First-principles data

Compound & Theory & Remark & Result \\
\hline
rutile RuO$_{2}$(101)/hexagonal CaIn$_{2}$P$_{2}$(0001) interface & r2SCAN+rVV10 & this method failed a lab check: work of separation & separation work 1.86 J/m^2 \\
tetragonal CuGaSe$_{2}$(110) on tetragonal Ga$_{2}$AsP(100) [zincblende (110)] & HSE06 hybrid DFT & not checked against measurements & valence band offset of CuGaSe$_{2}$ with respect to Ga$_{2}$AsP -0.10 eV; conduction band offset of CuGaSe$_{2}$ with respect to Ga$_{2}$AsP -0.50 eV \\
ZnO(000$\bar{1}$) contacted by NbSn$_{2}$ & r2SCAN meta-GGA & - & interfacial energy -0.55 J/m^2 \\
TiN(001) on HfSiO4(100) (zircon structure) & r2SCAN+rVV10 with HSE06 band edges & - & n-type Schottky barrier 1.69 eV \\